Li2SrSiO4 [P3121] by r2SCAN meta-GGA (remark: signs depend on the cell's orientation) -> Pockels coefficient r41 -0.03 pm/V, Pockels coefficient r11 0.02 pm/V
amorphous Sb39Ge22Te39 by r2SCAN with HSE06's shift (remark: a learned potential made the glass; this method failed a lab check: Tauc gap, between like materials) -> calculated Tauc band gap 0.396 eV
MnNi2Cu [I-4m2] by r2SCAN+SOC -> orbital moment of Mn for c-axis magnetisation 0.017 μB, orbital moment of Mn for a-axis magnetisation 0.016 μB
tetragonal La2Fe3CoSi4 [P-4m2] by r2SCAN+SOC -> magneto-crystalline anisotropy energy density K_MCA 0.12 MJ/m³, magnetic anisotropy energy (MAE) 0.032 meV per magnetic atom